r2SCAN meta-GGA gives the (10-11) trigonal BaSb2O6 surface [P-31m] a surface energy per unit area of 0.88 J/m².